Crystal  Symmetry  Case  Functional  Remark  Result
quartz (SiO2)  P3221  native O interstitial, charge -1, spin 1/2, about C1 symmetry, nucleus: O with 2 Si at 1.69 to 1.80 Å, part of the defect, 1.98 Å from the atom with the most spin  HSE06 hybrid DFT  the sign means little, as η is near 1  ¹⁷O quadrupole coupling constant 6.21 MHz; asymmetry parameter η 0.99
monoclinic HfO2  P21/c  complex of N on the O site and N on the O site, charge +3, spin 1/2, on the O site with 3 Hf at a mean 2.08 Å and the O site with 3 Hf at a mean 2.08 Å, about C1 symmetry, nucleus: O with 4 Hf at 2.14 to 2.24 Å, 2.6 Å from the atom with the most spin  r2SCAN on HSE06 geometries  -  ¹⁷O quadrupole coupling constant -0.89 MHz; spin density integrated over the atom's Voronoi cell 0.011 electrons